DFT results

formula; symmetry; system; theory; remark; result
TiSi; Pnma; cleavage on the (011) plane, FeB-type structure, axes b < c < a, cut between atomic planes 0.62 Å apart, with Si outermost on both sides; PBEsol on rescaled r2SCAN geometries; "not checked against measurements; may be of another magnetic state"; "Griffith work of fracture after relaxation in a 1×1 in-plane cell (both fracture surfaces together) 4.80 J m-2; unrelaxed work of separation (both surfaces combined) 4.93 J m-2; σ_max of the rigid traction–separation curve (estimated at the r²SCAN peak position) 34.3 GPa"
Ge,Ce-codoped polar orthorhombic Hf0.5Zr0.5O2 (Pca2₁) with 3.12% Ge and 3.12% Ce on the cation sites; -; all stresses relaxed to zero, one SQS model Hf15Zr15GeCeO64, homogeneous (not domain-wall) switching with polar and spacer layers swapped; r2SCAN+rVV10; not checked against measurements; "ΔE(reversed − initial), same dopant site occupancy 2.0 meV per formula unit; P_s along c (ΔP/2) 48.8 μC/cm2"
glassy Si2N2O; -; reaction Si-N + H2S → Si-SH + H-N of one molecule with one Si-N bond, for a single 1.72 Å bond selected for its low transition-state energy, attacked Si coordinated by 1 O and 3 N, leaving N by 3 Si at 87° and 122° to that bond; PBE0-D3(BJ) on r2SCAN+rVV10 geometries; "not checked against measurements; a learned potential made the glass"; E(pre-reaction complex) − E(empty glass) − E(free molecule) 0.11 eV
a-In–Ga–Zn–O with cation ratio In:Ga:Zn = 10:1:1; -; "O atom (bonded to 4 In; 3.53 Å from the defect) at interstitial H (charge +1; as a hydroxyl; nearest metals In at 2.6 Å, Ga at 2.7 Å, In at 2.7 Å, In at 3.3 Å and In at 3.4 Å)"; r2SCAN; "not checked against measurements; a learned potential made the glass; includes a lasting rearrangement of the glass; without the cell's charged background, about 0.2 eV higher per unit of positive charge; with the core hole its sign may differ"; "initial-state ΔBE(O 1s) vs. the O mean in the defect-free film -0.56 eV; initial-state O 1s core-level binding energy shift relative to the same atom in the defect-free structure -0.01 eV"
chlorinated monoclinic HfO2(-111) bearing 2.3 terminal Cl/nm² and 6.9 μ-Cl/nm²; -; one impact of a neutral 50 eV Ar atom, normal incidence, aimed at a point 0.1 Å from the middle of the widest gap between the top atoms, trajectory passing 0.14 Å from O 0.6 Å below the top and 1.89 Å from Hf 0.1 Å below the top, slab at 0 K, depth measured down from the host's highest atom, negative above it; r2SCAN molecular dynamics; "the slab is thin for this impact; one trajectory, not a mean"; "projectile depth at 0.8 fs -4.82 Å; projectile depth at 5 fs -4.17 Å; projectile depth at 9.2 fs -3.52 Å; projectile depth at 13.4 fs -2.87 Å; projectile depth at 17.7 fs -2.22 Å; projectile depth at 22.2 fs -1.57 Å"
diamond cubic Si; Fd-3m; As on Si's site next to interstitial Si, net spin 0 μB at charge +3 and 1 μB at charge +2; HISS; "one charge is never the lowest (negative U); the pair isn't bound at some charges; this method missed its lab check"; "trap level E_t − E_v (2+/3+) 0.38 eV; trap depth E_c − E_t (2+/3+) 1.04 eV"
lone V ad-atom on Au(111); -; -; transition-state theory on PBEsol with r2SCAN+rVV10's prefactor; "the same calculation in r2SCAN+rVV10 missed its lab check on barriers; the prefactor is assumed, and may be tenfold off"; "Γ_ex per path for adatom exchange with a surface atom at 25 °C 190 s⁻¹; Γ_ex per path for adatom exchange with a surface atom at 100 °C 20000 s⁻¹; Γ_ex per path for adatom exchange with a surface atom at 250 °C 4.3e+06 s⁻¹; Γ_ex per path for adatom exchange with a surface atom at 400 °C 8.4e+07 s⁻¹"
4H-silicon carbide; -; pair made of a substitutional Sc impurity at the Si site and a substitutional vanadium impurity at the Si site, both on k sites of Si, spin moment 0 μB in charge state 0 and 1 μB in charge state -1, metastable in charge state 0; HISS; such barriers missed their lab check, and real ones can be far lower; "classical e⁻ capture barrier (CCD curve crossing, q_initial = 0) 1.93 eV; Marcus electron-capture barrier, q = 0 1.87 eV; classical hole trapping barrier from configuration-coordinate potential energy curves, defect charge -1 before capture 0.92 eV; Marcus barrier for hole capture in charge state -1 0.82 eV"
Mo(NH3)P(PF3)3 adsorbed on Mo/N-terminated β-Mo2N(001); -; -; rev-vdW-DF2; "this method missed its lab check; some starts fell apart, so it may be short-lived"; formation energy (reference states: Mo(s), HF(g), PH3(g), NH3(g), H2(g)) -10.06 eV
tetragonal iridium oxide (IrO2); P42/mnm; Hf diffusion via vacancies, Ir-site substitutional–vacancy pair, vacancy also on the Ir site; r2SCAN; "this method missed its lab check; a structure wasn't relaxed in its final electronic state"; activation energy of diffusion at a fixed vacancy concentration 4.79 eV
rearranged form of bare C54-TiSi2(001), after adsorbing 7.7 O per nm²; -; removal of one surface atom as Ti(g), 1.57 nm² cell; RPBE//r2SCAN+rVV10; "not checked against measurements; a rebuilt layer, which a real surface needn't reach; an upper bound"; ΔE_rem (minimum over sites found, any ligands supplied by the surface) 6.33 eV
dissociation of adsorbed CH3C(CH2)O into adsorbed CH2C(CH2)O and H on Pt(111); -; -; RPBE//rev-vdW-DF2; not checked against measurements; energy change of the surface reaction, each species adsorbed on its own 0.18 eV
beta-Ga2O3; C2/m; Fe on Ga's site next to N on O's site, charge +1, spin 5/2, on the Ga site with 6 O at a mean 2.00 Å and the O site with 3 Ga at a mean 1.87 Å, about Cs symmetry, nucleus: Ga with 3 O at 1.83 to 1.86 Å and 1 N at 1.96 Å, 3.39 Å from the atom with the most spin, mean of 2 alike; DD-PBE0 on HSE06 geometries; -; "⁶⁹Ga quadrupole coupling constant -21.2 MHz; atomic spin population (Voronoi partitioning) 0.004 electrons"
hexagonal tantalum nitride (TaN); P-62m; S diffusing interstitially, parallel to [001], the direction of highest diffusivity, at equilibrium S replaces one N and pushes it off its site; PBEsol + harmonic transition-state theory on rescaled r2SCAN geometries and vibrations; "not checked against measurements; the small cell strains the interstitial, raising its energy; the small cell strains the saddle, raising its energy; one saddle of the network is mostly a move of host atoms, with an assumed prefactor; a lower path may have been missed; most of the impurity would be trapped at vacancies, so a measured diffusivity would be lower"; "log₁₀ D (D in m²/s) at 100 °C -65.5; log₁₀ D (D in m²/s) at 400 °C -39.6; log₁₀ D (D in m²/s) at 800 °C -27.5; diffusion activation energy Q (from the slope of the Arrhenius plot at 400 °C) 4.31 eV; log₁₀ of the diffusivity prefactor in m²/s at 400 °C -7.3"
monoclinic P21/c Hf0.25Zr0.75O2 with 12.5% cation-site Ga doping and 3.12% of O sites vacant for charge compensation; -; zero stress, one Zr21Hf7Ga4O62 special quasirandom structure (SQS); LDA; not checked against measurements; "smallest of the three pseudocubic lattice parameters 5.061 Å; intermediate pseudocubic lattice constant 5.119 Å; longest pseudocubic axis 5.242 Å"
Ga3AlP4; P-43m; interstitial N, an ordered alloy; HSE06; "a lower state may be missing; a charge may not be stable; this method missed its lab check"; q_max (stable charge states) 2 e
amorphous indium-zinc oxide (2:1 In:Zn); -; "O atom (bonded to 1 In and 2 Zn; 3.46 Å from the defect) at an O vacancy holding one H (charge +1; as H on metal; the missing O was bonded to 3 In and 1 Zn; nearest metals In at 2.0 Å, Zn at 2.2 Å, In at 2.2 Å, In at 2.7 Å and Zn at 3.3 Å)"; r2SCAN; "such values missed their lab check; a learned potential made the glass"; "¹⁷O quadrupole coupling constant (C_Q) 2.35 MHz; η_Q 0.44"
hexagonal niobium disilicide (NbSi2); P6222; C diffusing interstitially, at the energy maximum along the (001) in-plane migration path, 2 Si and 1 Nb around C; r2SCAN; rough, from a coarse k-mesh; relaxation volume 7.2 Å^3
hydroxylated wurtzite ZnO(0001), with 5.6 bridging OH per nm²; -; "surface Zn atom (bonded to 3 O, and to Cl of the adsorbate; 1.5 Å below the adsorbate-free surface's top heavy atom) beside intact adsorbed SiH2Cl2, coverage 0.92 per nm²"; HSE06 ΔSCF on r2SCAN+rVV10 geometries; "its lab check passed, but had no case like this; the slab has an unscreened polarization field; the slab's own field lowers the top's lines by roughly 0.2 eV against the substrate's; at best metastable, as a reacted form is lower; a bond of the surface opens"; Zn 2p3/2 binding energy shift relative to the substrate peak 0.49 eV
copper (Cu); Fm-3m; ordered alloy with germanium at a site fraction x = 1/16 on the copper sublattice, neutral Cu15Ge cell with Im-3m symmetry, [110] tension, lateral contraction and shears free to relax; r2SCAN; -; "volume change at 1% tensile strain 0.3 %; volume change at 2.5% tensile strain 0.7 %; volume change at 5% tensile strain 1.1 %; volume change at 6.2% tensile strain 1.3 %; volume change at 7.5% tensile strain 1.4 %; volume change at 8.1% tensile strain 1.4 %"
ruthenium grain boundary diffusion in fcc iridium at the Σ9 (221)[1-10] symmetric tilt GB; -; -; PBEsol; "the same calculation in r2SCAN missed its lab check; not relaxed in its magnetic state"; "minimum activation energy over directions, referenced to bulk diffusion -1.73 eV; activation energy of the triple product sδD_gb minus that of bulk diffusion (easiest direction) -1.78 eV"
SiO2 on the polar faces of GaN; -; "N atom (bonded to 1 Si at 1.83 Å and 3 Ga at 1.93 to 1.96 Å; 3.1 Å from the defect's centre; 0.7 Å into the GaN from the interface at the N face (000-1) of GaN) at an N dangling bond (backed by three Ga) with O in place of the N (charge 0; 1.1 Å into the GaN from the interface at the N face (000-1) of GaN) in a stack"; PBEsol ΔSCF on HSE06 geometries; "atoms' shifts narrowly missed their lab check; one small model of the interface"; "E_B(N 1s) − ⟨E_B⟩(N 1s inside defect-free GaN) 0.24 eV; initial-state N 1s CLS vs. the mean line of the defect-free GaN interior -0.11 eV; ΔE_B(N 1s), final-state component, referred to the average line inside the GaN in the defect-free structure 0.35 eV"
α-cristobalite SiO2(101) surface with 4.9 single silanol groups per nm²; -; "O atom (in CH3AlClO3; bonded to 2 O) of the adsorbed product of the step O-AlMeCl* + O3 → O-AlCl(CH2-OOOH)* (earlier: AlMe2Cl monomer binds at O-H and loses Me as CH4), adsorption density 0.61 nm⁻²"; r2SCAN ΔSCF on r2SCAN+rVV10 geometries; "its lab check passed, but had no case like this; the product may have lower forms; less sure, as electrons probably drifted into a level that the hole pulls down"; "O 1s binding energy (referenced to the vacuum level of the adsorbate-free surface, calibrated to one measured line) 541.01 eV; O 1s binding energy shift relative to the substrate peak 3.03 eV; relaxation contribution to the O 1s chemical shift with respect to the substrate peak -0.41 eV"
amorphous In-Ga-Zn oxide (In:Ga:Zn = 3:2:1); -; "O atom (neighbours In at 2.09 Å (which has 4 O), In at 2.10 Å (5 O), In at 2.14 Å (6 O); 2.94 Å from the defect) at an O vacancy with one H 3.3 Å away (charge 0; as H on metal; the missing O was bonded to 1 Ga and 3 Zn; the metals nearest to the vacant site are Ga at 1.7 Å, In at 1.9 Å, Zn at 2.2 Å, Ga at 3.3 Å and In at 3.8 Å)"; HSE06 on r2SCAN geometries; "a learned potential made the glass; this form is never the stable one in HSE06"; "s contribution to the local spin moment in the PAW sphere 0.008 electrons; p-projected spin density integrated over the atomic PAW sphere 0.061 electrons"